crystal & case & method & remark & reaction energy for chemisorption from the gas, with reaction at the surface (negative = exothermic) [eV] \\
\hline
SiHCl3 on Si(100)-(2×1) bearing an OH–H pair on every dimer in the same-side (non-alternating) arrangement along the row & coverage 0.85 per nm², reacted: split into SiOH2Cl2 (with OH from the surface, unbound) and Cl (on Si), 1 Si-Cl bond opened & ωB97M-V//r2SCAN+rVV10 & not checked against measurements; other products may be lower & -0.90 \\
Al(NMe2)3 adsorbed on amorphous SiO2 with 4.1 OH per nm² & coverage 0.69 per nm², reacted: AlC6H20N3 (with H2 from the surface, on O) & HSE06-D3//r2SCAN+rVV10 & the same calculation in r2SCAN+rVV10 missed its lab check; one small patch, and a learned potential made the glass; counts from the monomer, though the vapour can be largely dimers; the surface is metastable, as it has a lower form; other products may be lower & -3.67 \\
acetic acid adsorbed on amorphous HfO2 with 6.7 F per nm² & coverage 0.84 per nm², reacted: split into C2H3O2 (on Hf) and H (on O), 1 O-H bond opened & ωB97M-V//r2SCAN+rVV10 & not checked against measurements; one small patch, and a learned potential made the glass; the surface is metastable, as it has a lower form; other products may be lower & -1.78 \\